First-principles data

We ran MVS on Ru<sub>3</sub>PtAl<sub>4</sub> (space group R-3m) and found that its theoretical band gap is 0.0 eV. When Ta<sub>2</sub>Ti<sub>3</sub>Si<sub>4</sub> (space group P2<sub>1</sub>/c) (on the lattice of Zr2Ti3Si4) is calculated with HSE06 hybrid DFT, the theoretical band gap is 0.0 eV. In the lab, unstrained Sb2S3 (Pnma) shows a band gap of 1.62 eV. When stibnite Sb<sub>2</sub>S<sub>3</sub> (+0.75% shear strain between [001] and [010]) is calculated with CAM-B3LYP, the theoretical band gap is 4.4 eV. We ran r2SCANh on LiZrIrSi (space group F-43m) (on the lattice of LiTiIrSi) and found that its theoretical band gap is 2.1 eV. When KC2N2I (space group C2/m) (+2% uniaxial strain along [010]) is calculated with DD-RSH-CAM, the theoretical band gap is 7.9 eV. We ran HSE06 hybrid DFT on Re3Pt12Cu (space group P4/mmm) (+3% shear strain between [001] and [100]) and found that its theoretical band gap is 0.0 eV. We ran evGW0@r2SCAN on SnTeS<sub>4</sub> (space group P-1) (P-1 order with 50% unlike pairs) and found that its theoretical band gap is 1.9 eV. We ran HSE06 hybrid DFT on CaZnSiGeN<sub>4</sub> (space group I-4) and found that its theoretical band gap is 3.6 eV. When WCo<sub>5</sub> (space group Cmmm) (-1.2% biaxial strain in the (001) plane) is calculated with PBEsol+DMFT, the theoretical band gap is 0.0 eV. We ran HSE06 hybrid DFT on Sr<sub>4</sub>Zr<sub>3</sub>O<sub>10</sub> (space group I4/mmm) (+3% uniaxial strain along [100], other dimensions held) and found that its theoretical band gap is 4.7 eV. When TiSn<sub>3</sub>SSe<sub>7</sub> (space group P3m1) is calculated with r2SCAN+rVV10, the theoretical band gap is 0.3 eV. When Pb<sub>2</sub>BeSTe<sub>2</sub> (space group I4/mmm) is calculated with HSE06 hybrid DFT, the theoretical band gap is 1.5 eV. When TiOF (space group P4<sub>1</sub>2<sub>1</sub>2) is calculated with HSE06 hybrid DFT (remark: doubtful), the theoretical band gap is 1.8 eV. When In<sub>2</sub>GeS (space group Pmn2<sub>1</sub>) (at 6 GPa) is calculated with sX-LDA, the theoretical band gap is 0.0 eV. We ran BEEF-vdW on Pt<sub>3</sub>TiTeSe<sub>7</sub> (space group Cm) (-0.8% biaxial strain in the (001) plane) (remark: doubtful: it relaxed to a cell whose proportions differ from the given one's by over 8%) and found that its theoretical band gap is 0.0 eV. We ran HSE06 hybrid DFT on AgAlGeO<sub>4</sub> (space group I-4) (+1.2% biaxial strain in the (001) plane) and found that its theoretical band gap is 2.4 eV. We ran HSE03+SOC on SnSTe (space group P2/m) and found that its theoretical band gap is 0.0 eV. We ran DD-r2SCANH on CdI<sub>3</sub> (space group C2) and found that its theoretical band gap is 3.4 eV. When Y2HfScZn12 (space group P-6m2) is calculated with rSCAN, the theoretical band gap is 0.0 eV. When Mg<sub>4</sub>TiSnO<sub>8</sub> (space group P-1) is calculated with MS2, the theoretical band gap is 3.0 eV. When Fe<sub>2</sub>Pt<sub>3</sub>Mn<sub>2</sub> (space group C2/m) is calculated with DFT (PBEsol) (remark: not the ground state), the theoretical band gap is 0.0 eV. When Sc2Ni9Ga (space group P4/mmm) is calculated with HSEsol, the theoretical band gap is 0.0 eV. We ran HSE06 hybrid DFT on In<sub>2</sub>BSbAs<sub>2</sub> (space group Imm2) (-1% uniaxial strain along [100]) and found that its theoretical band gap is 0.0 eV. We ran r2SCAN meta-GGA on Co<sub>5</sub>Pd<sub>4</sub>Ni (space group P3m1) (-1% uniaxial strain along [1-100]) and found that its theoretical band gap is 0.0 eV. Measurements on LiCuS (phase not stated) find an optical gap of 2.0 eV (assuming indirect transition, sputtered film, optical transmission and reflection). When LiCuS (space group Pnma) is calculated with r2SCAN meta-GGA, the theoretical band gap is 1.1 eV. When SnSeTe (space group C2/m) is calculated with DFT-LDA, the theoretical band gap is 0.0 eV. Experiment gives CdS (wurtzite, zincblende) a band gap of 2.42 eV (300 K, direct). When rock salt CdS (space group Fm-3m) is calculated with r2SCAN meta-GGA, the theoretical band gap is 0.7 eV. Experiment gives Ta2Ge (phase not stated) a band gap of 0 eV (a metal, no gap). We ran r2SCAN meta-GGA on Ta<sub>2</sub>Ge (space group I4/mcm) and found that its theoretical band gap is 0.0 eV. When Cu<sub>2</sub>Ge<sub>2</sub>PBi<sub>3</sub> (space group C2) (on the lattice of Cu2Sn2PBi3) is calculated with WC, the theoretical band gap is 0.0 eV. We ran GAM on In<sub>2</sub>AlN<sub>2</sub>As (space group P3m1) (+1% biaxial strain in the (0001) plane) and found that its theoretical band gap is 0.0 eV. When unstrained Cu2ZnGeSe4 (tetragonal) is measured, the band gap is 1.63 eV. We ran DFT (PBEsol) on stannite Cu2ZnGeSe4 (space group I-42m) (+2.25% biaxial strain in the (110) plane) and found that its theoretical band gap is 0.0 eV. We ran HSE12s on SnSiP<sub>2</sub> (space group I-42d) and found that its theoretical band gap is 0.0 eV.